Simulation summary

crystal; symmetry; case; method; remark; Voronoi atomic spin population ρ [electrons]
4H-SiC; P63mc; gallium-sulfur pair (Ga_Si–S_C), 4H polytype, charge 0, spin 1/2, on the hexagonal site of C and the hexagonal site of Si, about C1 symmetry, nucleus: Si with 3 C at 1.83 to 1.84 Å and 1 S at 2.19 Å, with the most spin; DD-PBE0 on HSE06 geometries; "may not be the lowest state of this charge; the cell is far too small for this state; sensitive to the k-mesh"; 0.109
monoclinic HfO2; P21/c; Sc on Hf's site next to W on Hf's site, charge 0, spin 1/2, about C1 symmetry, nucleus: Hf with 7 O at 2.04 to 2.29 Å, 3.39 Å from the atom with the most spin; r²SCAN on HSE06 geometries; -; 0.010